Simulation summary

Crystal, Symmetry, Method, Remark, Result
wurtzite ZnSe, P63mc, r²SCAN, signs depend on the cell's orientation, piezoelectric strain coefficient (d15) -1.6 pC/N; piezoelectric strain coefficient (d31) -0.5 pC/N; piezoelectric strain coefficient (d33) 0.4 pC/N
rubidium vanadium sulfide RbV5S8, Cm, r2SCAN+U and HSE06, signs depend on the cell's orientation, piezoelectric strain coefficient (d11) 6.4 pC/N; piezoelectric strain coefficient (d12) 9.5 pC/N; piezoelectric strain coefficient (d13) -0.8 pC/N; piezoelectric strain coefficient (d14) 0.5 pC/N; piezoelectric strain coefficient (d15) 3.8 pC/N; piezoelectric strain coefficient (d16) -3.1 pC/N